DFT results

With DFT (PBE), we obtain for orthorhombic Co₄Ni₂PtCu₅ (Pmm2) an average bond length from Pt to its 12 closest atoms of 2.615 angstrom.

Calculations on orthorhombic FePd₂Pt (Fmmm) with DFT (PBE) yield an average bond length from Pt to its 12 closest atoms of 2.750 angstrom.

With DFT (PBEsol), we obtain for FeCoNiPt (Imm2) an average bond length from Pt to its 12 closest atoms of 2.595 angstrom.

Calculations on Ti3CoPt2GeSi2 (Amm2) with DFT (PBEsol) yield an average bond length from Pt to its 12 closest atoms of 2.750 angstrom.